Computed values

Within DFT (r2SCAN), tetragonal MgZn2F6 (No. 136) is found to have a mean on site force constant (Mg) of 190 N/m, a mean on site force constant (Zn) of 179 N/m and a mean on site force constant (F) of 117 N/m.
Within r2SCAN+U, monoclinic vanadyl selenite (No. 14) is found to have a mean on site force constant (V) of 483 N/m, a mean on site force constant (Se) of 506 N/m and a mean on site force constant (O) of 250 N/m.
monoclinic K2MoO3S (No. 12) was studied in DFT (r2SCAN), where its mean on site force constant (K) equals 34 N/m, its mean on site force constant (Mo) equals 876 N/m, its mean on site force constant (O) equals 246 N/m and its mean on site force constant (S) equals 136 N/m.
Within DFT (r2SCAN), triclinic Gd3NCl6 (No. 2) is found to have a mean on site force constant (Gd) of 160 N/m, a mean on site force constant (N) of 200 N/m and a mean on site force constant (Cl) of 65 N/m.
monoclinic HfTiS6 (No. 6) was studied in r2SCAN+rVV10, where its mean on site force constant (Hf) equals 257 N/m, its mean on site force constant (Ti) equals 196 N/m and its mean on site force constant (S) equals 157 N/m.
monoclinic Sr2ZnSbN (No. 11) was studied in r2SCAN+rVV10, where its mean on site force constant (Sr) equals 82 N/m, its mean on site force constant (Zn) equals 142 N/m, its mean on site force constant (Sb) equals 101 N/m and its mean on site force constant (N) equals 134 N/m.
monoclinic Li2UBr6 (No. 12) was studied in r2SCAN+U, where its mean on site force constant (Li) equals 17 N/m, its mean on site force constant (U) equals 207 N/m and its mean on site force constant (Br) equals 53 N/m.
Hf6ON (R-3) was studied in DFT (r2SCAN), where its mean on site force constant (Hf) equals 195 N/m, its mean on site force constant (O) equals 165 N/m and its mean on site force constant (N) equals 220 N/m.
Within DFT (r2SCAN), trigonal Ba3Mg2Cu2P4 (No. 164) is found to have a mean on site force constant (Ba) of 72 N/m, a mean on site force constant (Mg) of 97 N/m, a mean on site force constant (Cu) of 53 N/m and a mean on site force constant (P) of 100 N/m.
cubic Cs2NaInF6 (No. 225) was studied in DFT (r2SCAN), where its mean on site force constant (Cs) equals 46 N/m, its mean on site force constant (Na) equals 46 N/m, its mean on site force constant (In) equals 345 N/m and its mean on site force constant (F) equals 83 N/m.
moganite-type AlPO4 (P2/c) was studied in DFT (r2SCAN), where its mean on site force constant (Al) equals 469 N/m, its mean on site force constant (P) equals 1090 N/m and its mean on site force constant (O) equals 413 N/m.
Within r2SCAN+U, triclinic AuV2O6 (No. 2) is found to have a mean on site force constant (Au) of 259 N/m, a mean on site force constant (V) of 609 N/m and a mean on site force constant (O) of 233 N/m.